Simulation summary

crystal  case  theory  remark  result
amorphous ternary oxide containing indium and gallium in a mole ratio of 3 to 1  hydroxyl's O at interstitial H (charge +1)  LAK with a full core hole on r²SCAN geometries  such values missed their lab check; a learned potential made the glass; some sites aren't minima in HSE06; some sites include a lasting rearrangement of the glass  spectral center of mass of the oxygen K-edge XAS within 528–548 eV, after 1 eV broadening and alignment to the measured ZnO peak, mean over the 17 oxygen sites 3-fold coordinated by indium 539.19 eV; O K-edge XAS centroid (528–548 eV, 1 eV broadening, calibrated to the measured ZnO peak), averaged over the 3 sites bonded to 1 In and 1 Ga 539.26 eV; O K-edge onset shift relative to the same atom without the defect, averaged over 33 sites 2.03 eV; O K-edge absorption onset shift relative to the same atom without the defect, minimum over 33 sites 1.33 eV; O K-edge absorption onset shift relative to the same atom without the defect, maximum over 33 sites 2.52 eV; standard deviation (1σ) of the O K-edge absorption onset shift over 33 sites 0.28 eV
reduced-density amorphous InGaZnO4 (ρ = 5.24 g cm⁻³)  O atom (of those within 4 Å) whose 1s level changes most at an O vacancy (charge 0)  r²SCAN with a full core hole  such values missed their lab check; a learned potential made the glass; some sites aren't minima in HSE06; some sites include a lasting rearrangement of the glass  O K-edge XAS centroid (528–548 eV, 1 eV broadening, calibrated to the measured ZnO peak), averaged over the 4 sites bonded to 1 Ga and 2 Zn 538.67 eV; O K-edge XAS centroid (528–548 eV, 1 eV broadening, calibrated to the measured ZnO peak), averaged over the 3 sites bonded to 1 Ga and 3 Zn 538.78 eV; O K-edge XAS centroid (528–548 eV, 1 eV broadening, calibrated to the measured ZnO peak), averaged over the 5 sites bonded to 1 In and 2 Ga 538.61 eV; O K-edge XAS centroid (528–548 eV, 1 eV broadening, calibrated to the measured ZnO peak, averaged over the 8 O sites bonded to 1 In, 1 Ga and 1 Zn) 538.56 eV; O K-edge onset shift relative to the same atom without the defect, averaged over 33 sites -0.21 eV; O K-edge absorption onset shift relative to the same atom without the defect, minimum over 33 sites -0.71 eV
amorphous phase of In-Ga-Zn-O with 1:4:1 cation stoichiometry  O atom (of those within 4 Å) whose 1s level changes most at an O vacancy (charge +2)  r²SCAN with half a core hole  such values missed their lab check; a learned potential made the glass; most sites include a lasting rearrangement of the glass  O K-edge XAS centroid (528–548 eV, 1 eV broadening, calibrated to the measured ZnO peak), averaged over the 5 sites bonded to 1 In and 2 Ga 538.94 eV; O K-edge XAS centroid (528–548 eV, 1 eV broadening, calibrated to the measured ZnO peak, averaged over the 3 O sites bonded to 1 In, 1 Ga and 1 Zn) 538.75 eV; O K-edge onset shift relative to the same atom without the defect, averaged over 34 sites -0.20 eV; O K-edge absorption onset shift relative to the same atom without the defect, minimum over 34 sites -1.32 eV; O K-edge absorption onset shift relative to the same atom without the defect, maximum over 34 sites 0.49 eV; standard deviation (1σ) of the O K-edge absorption onset shift over 34 sites 0.48 eV
amorphous phase of In-Ga-Zn-O with 2:3:1 cation stoichiometry  O atom (of those within 4 Å) whose 1s level changes most at an O vacancy (charge +2)  LAK with a full core hole on r²SCAN geometries  such values missed their lab check; a learned potential made the glass; some sites include a lasting rearrangement of the glass  O K-edge XAS centroid (528–548 eV, 1 eV broadening, calibrated to the measured ZnO peak), averaged over the 8 sites bonded to 2 In and 1 Ga 538.44 eV; O K-edge XAS centroid (528–548 eV, 1 eV broadening, calibrated to the measured ZnO peak, averaged over the 5 O sites bonded to 2 In, 1 Ga and 1 Zn) 538.13 eV; O K-edge XAS centroid (528–548 eV, 1 eV broadening, calibrated to the measured ZnO peak), averaged over the 7 sites bonded to 1 In and 2 Ga 538.53 eV; O K-edge XAS centroid (528–548 eV, 1 eV broadening, calibrated to the measured ZnO peak, averaged over the 4 O sites bonded to 1 In, 2 Ga and 1 Zn) 538.57 eV; O K-edge onset shift relative to the same atom without the defect, averaged over 36 sites -0.07 eV; O K-edge absorption onset shift relative to the same atom without the defect, minimum over 36 sites -1.65 eV
amorphous In-Zn oxide (In:Zn = 1:3)  O atom (of those within 4 Å) whose 1s level changes most at an O vacancy (charge 0)  r²SCAN with a full core hole  such values missed their lab check; a learned potential made the glass; most sites may ionize in a larger cell; some sites aren't minima in HSE06; some sites include a lasting rearrangement of the glass  O K-edge XAS centroid (528–548 eV, 1 eV broadening, calibrated to the measured ZnO peak), averaged over the 3 sites bonded to 2 In and 2 Zn 538.64 eV; O K-edge XAS centroid (528–548 eV, 1 eV broadening, calibrated to the measured ZnO peak), averaged over the 4 sites bonded to 3 In and 1 Zn 538.18 eV; O K-edge XAS centroid (528–548 eV, 1 eV broadening, calibrated to the measured ZnO peak), averaged over the 11 sites bonded to 1 In and 3 Zn 538.48 eV; spectral center of mass of the oxygen K-edge XAS within 528–548 eV, after 1 eV broadening and alignment to the measured ZnO peak, mean over the 7 oxygen sites 4-fold coordinated by zinc 538.55 eV; O K-edge onset shift relative to the same atom without the defect, averaged over 27 sites -0.24 eV; O K-edge absorption onset shift relative to the same atom without the defect, minimum over 27 sites -0.87 eV